DFT results

According to r2SCAN, Cu in solid solution in zirconium disilicide in Cmcm, no. 63 (rich limits set by the pure elements or spontaneous vacancies, ignoring other compounds) (remark: this method missed its lab check) has a Zr-rich equilibrium activation enthalpy of diffusion via V_Zr, with its most stable site as the zero of energy of 10.49 eV, an activation energy for Si-vacancy-mediated diffusion at equilibrium under Zr-rich conditions, referenced to the most stable site of 1.47 eV, an activation energy for Zr-vacancy-mediated diffusion at equilibrium under Si-rich conditions, referenced to the most stable site of 6.53 eV and a Si-rich equilibrium activation enthalpy of diffusion via V_Si, with its most stable site as the zero of energy of 2.27 eV.

At the r2SCAN level, Ir diffusing by the vacancy mechanism in molybdenum disilicide in I4/mmm, no. 139 (on Mo's site, paired with a vacancy of Mo, rich limits set by the pure elements or spontaneous vacancies, ignoring other compounds) (remark: this method missed its lab check; may not be converged with the cell's size; an upper bound; diffusion in real samples may be far faster) shows a Q with thermal equilibrium vacancies (Mo-rich limit) of 9.90 eV and a Q with thermal equilibrium vacancies (Si-rich limit) of 8.49 eV.

According to r2SCAN+rVV10, the reaction O-AlMe(OiPr)* + N2O → O-Al(OMe)(OiPr)* + N2 (oxidant's insertion; following O-H* + AlMe2(OiPr) → O-AlMe(OiPr)* + CH4; the grafted Al is bonded to one O and one OH of the surface) on α-cristobalite SiO₂(101) slab with 4.9 single Si–OH groups per square nanometer of surface (1.63 nm² cell) (remark: not checked against measurements) has an E_a (from the adsorbed state) of 1.76 eV, a ΔE‡ relative to separated reactants of 1.46 eV, a reverse barrier from the adsorbed products of 4.71 eV and an overall E_a (max. rise from any state to a later state, incl. desorption) of 1.76 eV.

According to DD-r2SCAN, Sr on Al's site in wurtzite AlN in P63mc (net spin 1 μB at charge 0 and 0 μB at charge -1) (remark: such barriers missed their lab check, and real ones can be far lower) has a non-radiative hole-capture barrier by Marcus theory, starting from charge state -1 of 0.25 eV.

According to RPBE//r2SCAN+rVV10, the reaction O-In(NMe2)2* + H2O → O-In(NMe2)(OH)* + HNMe2 (co-reactant's ligand exchange; following O-H* + In(NMe2)3 → O-In(NMe2)2* + HNMe2; the grafted In is bonded to one O and two OH of the surface) on hydroxylated β-Ga2O3(010), with 5.8 terminal OH and 5.8 bridging OH per nm² (1.37 nm² cell) (remark: not checked against measurements) has an E_ads before reaction (negative = bound) of 0.04 eV, an energy change from the separated reactants to the separated products, at the energetically preferred site found of -1.34 eV and a reaction energy to the adsorbed product state, referenced to the separated reactants, before desorption of -0.40 eV.

According to r2SCAN ΔSCF on r2SCAN+rVV10 geometries, an N atom (in NH2; bonded to 2 H, and to 2 Pd of the surface) of the adsorbed product of the step NH3 → NH2* + H* (NH3 dissociates at a bond to H) on bare Pd(111) surface (coverage 0.95 per nm²) (remark: not checked against measurements; the product may have lower forms) has a shift in N 1s core ionisation energy (binding energy plus adsorbate-free surface work function) relative to nitrogen attached to 3 H in NH₃ gas of -2.51 eV, a nitrogen 1s chemical shift (initial-state part, relative to nitrogen bonded to 3 H in NH₃ vapour, after adding the work function of the surface without adsorbates) of 2.57 eV and a final-state (FS) term of the N 1s CLS (ref. N bound to 3 H in NH₃ gas, adsorbate-free surface WF added) of -5.08 eV.

At the HSE06 level, near-interface Hf_Si in the HfO₂/Si(001) system (8.1 Å into the Si from interface 2, the lower (001) face of Si against HfO2, at a site bonded to 4 Si) (remark: one site in one model; its depth differs with its charge; this method missed its lab check) shows an isotropic 177Hf hyperfine splitting constant of the atom bearing the most spin density, in the +1 charge state of 26.8 MHz.

At the PBEsol ΔSCF on r2SCAN+rVV10 geometries level, a surface O atom (bonded to 3 Al; 2.4 Å below the adsorbate-free surface's top heavy atom) beside reacted HCl (split into Cl (with no bond to the surface) and H (on O)) on hydroxylated (0001)-oriented α-Al₂O₃ slab with 5.1 singly coordinated and 5.1 bridging OH groups per nm² (coverage 0.73 per nm²) (remark: its lab check passed, but had no case like this; other products may be lower) shows an O 1s binding energy (referenced to the vacuum level of the adsorbate-free surface, calibrated to one measured line) of 536.19 eV and an O 1s BE shift from the substrate signal of -0.32 eV.

According to HSE06-D3(BJ)//r2SCAN+rVV10, the reaction Si-H* + AlMeCl2 → Si-AlCl2* + CH4 (ligand exchange on a hydrogen-ended surface) on Si(100)-(2×1) with a monolayer of hydrogen (one H on every dimerized Si) (1.18 nm² cell) (remark: its k-points omit Γ, so the gap may be too wide) has a computed band gap of the thin slab before the reaction step (surface states included) of 2.12 eV, a vacuum-referenced highest occupied level of the unreacted slab of -5.50 eV, a vacuum-referenced LUMO level of the slab prior to the reaction of -3.38 eV, a computed electronic gap of the thin slab model with its surface states in the TS structure of 2.13 eV, a computed thin-slab band gap including surface states after the reaction and removal of any gaseous product of 2.12 eV and an ε_HOMO of the product slab relative to the vacuum level after removal of any volatile product of -5.86 eV.

According to r2SCAN, a Mg atom occupying a Si lattice site neighboring a Si antisite on the N site in β-silicon nitride (on the N site with 3 Si neighbours at a mean 1.74 Å, net spin 0 μB at charge -1 and 1 μB at charge -2, in a metastable form at charge -1) (remark: such values missed their lab check) has a free-to-bound emission linewidth at 0 K (hole capture in charge state -2) of 0.47 eV.

At the HSE06 + transition-state theory with r2SCAN prefactors level, interstitial fluorine in amorphous indium gallium zinc oxide (In:Ga:Zn = 1:1:4) (mean over sites) (remark: a learned potential made the glass; not checked against measurements; a lower hop is often missed; one hop doesn't show how mobile it is) shows a log₁₀(k/s⁻¹) for the lowest-barrier F hop to another site, q = -1, 100 °C of 1.8, a log₁₀(k/s⁻¹) for the lowest-barrier F hop to another site, q = -1, 250 °C of 4.9 and a log₁₀(k/s⁻¹) for the lowest-barrier F hop to another site, q = -1, 400 °C of 6.6.

According to LAK on r2SCAN geometries, an O atom (bonded to 2 In and 1 Zn; to 3 In and 1 Zn without the defect; 1.90 Å from the defect) at an O vacancy holding one H (charge +1; as H on metal; the missing O was bonded to 3 In and 1 Zn; nearest metals In at 2.3 Å, In at 2.4 Å, In at 2.4 Å, Zn at 2.7 Å and In at 2.9 Å) in amorphous indium-zinc oxide (2:1 In:Zn) (remark: such values missed their lab check; a learned potential made the glass; the structure isn't a minimum in HSE06; includes a lasting rearrangement of the glass) has a ¹⁷O quadrupole coupling constant (C_Q) of 5.05 MHz.

At the r2SCAN on HSE06 geometries level, Cl on O's site next to Sc on Zr's site in monoclinic ZrO2 in P21/c (charge +1, spin 1/2, on the O site with 3 Zr at a mean 2.09 Å, about C1 symmetry, nucleus: Cl with 3 O at 2.40 to 2.73 Å, 1 Sc at 2.41 Å and 3 Zr at 2.54 to 3.09 Å, part of the defect, 2.4 Å from the atom with the most spin) (remark: this charge is never the stable one; the isotropic part lacks core polarization; in a test radical the isotropic part was over 25% off the all-electron value) shows an a_iso(³⁵Cl) of 66.7 MHz and a ³⁵Cl dipolar hyperfine constant T (A∥ = a_iso + 2T) of 24.5 MHz.

At the r2SCAN ΔSCF level, a Sr atom occupying a Hf lattice site neighboring a Sr atom occupying a Hf lattice site in HZO in Pc, no. 7 (polar orthorhombic phase, Hf and Zr in alternate (001) planes, charge -2, atom: Sr with 8 O at 2.34 to 3.07 Å, part of the defect) (remark: such values missed their lab check, which had only other elements) shows a Sr 3d XPS chemical shift vs. Sr on the Hf site (q = -2) of 1.05 eV, a Sr 3d BE shift due to initial-state effects, relative to the Sr-on-Hf defect at q = -2 of 1.04 eV and a final-state component of the Sr 3d CLS (vs. Sr_Hf with q = -2) of 0.01 eV.

According to HSE06, Sr on Hf's site next to interstitial Cu in monoclinic HfO2 in P21/c (in its lowest form at each charge) (remark: the supercell may bias an open shell's anisotropy; not checked against measurements) has a lowest principal elastic dipole moment at charge 0 (positive sign: defect expands the lattice) of 18.4 eV, an intermediate principal elastic dipole component, charge 0 (sign convention: positive = expansive) of 22.9 eV and an elastic dipole tensor, max. principal value (q = 0, > 0 for expansion) of 34.9 eV.

According to PBEsol, the band of the antisymmetric C-H stretch of CH3 bonded to Pt (4 modes per cell) at the reacting site after the step Pt(MeCp)Me3 → Pt(MeCp)Me2* + Me* on Ru(0001), with a quarter layer of O in hcp hollows (2×2) (1.0 nm² cell) (remark: such values missed their lab check in r2SCAN+rVV10; the product may have lower forms) has an ω_harm (intensity-weighted mean) of 3013 1/cm.